{"compound": "GaAlPSb", "space_group": "P3m1", "method": "LAK", "remark": "doubtful: it includes the strain energy of another functional's geometry", "formation enthalpy [eV per atom]": -0.30}
{"compound": "HfO2", "space_group": "Pca21, No. 29", "experiment": "HfO2 (monoclinic, P21/c): formation enthalpy = -1113 kJ/mol (298 K)", "method": "MACE-MPA-0 (machine-learned potential)", "formation enthalpy [eV per atom]": -3.71}
{"compound": "Sn2Ge4Se3Te3", "space_group": "Cm, No. 8", "method": "PBE", "remark": "doubtful: it includes the strain energy of another functional's geometry", "formation enthalpy [eV per atom]": -0.19}
{"compound": "1T-NbSe2", "space_group": "P-3m1", "method": "PBE+D3(BJ)", "formation enthalpy [eV per atom]": -0.83}